According to r²SCAN, orthorhombic TiVMoB2 (Pmc21) has an E_form of -0.72 eV per atom. According to r²SCAN, ThAu2P2 (P-3m1) has an E_form of -0.75 eV per atom.